DFT results

With r²SCAN, we obtain for O-substituted 3C-SiC (F-43m, 1.56% of the Si sublattice, dopant concentration 7.6×10²⁰ cm⁻³) (periodic array of neutral dopants, at the undoped r2SCAN lattice, lowest competing form, site symmetry 3m) (remark: not checked against measurements) an energy relative to the preferred form with site symmetry mm2 of 0.44 eV, a mean nearest-neighbor distance of O of 2.002 Å, a shortest nearest-neighbor distance of O of 1.503 Å, a longest nearest-neighbor distance of O of 2.168 Å and a displacement of O from the lattice site of 0.34 Å.
With r²SCAN, we obtain for heavily V-doped Si$_{3}$Ge (P-4m2) with 2.08% substitution on the Si sublattice (7.5×10²⁰ cm⁻³) (ordered alloy, periodic array of neutral dopants, site beside 2 Si and 2 Ge, at the undoped r2SCAN lattice, second-lowest competing form, site symmetry mm2) (remark: not checked against measurements) an energy relative to the preferred form with site symmetry mm2 of 0.04 eV, a mean nearest-neighbor distance of V of 2.461 Å, a shortest nearest-neighbor distance of V of 2.455 Å, a longest nearest-neighbor distance of V of 2.467 Å, a displacement of V from the lattice site of 0.03 Å and a magnetic moment per dopant of 2.53 μB.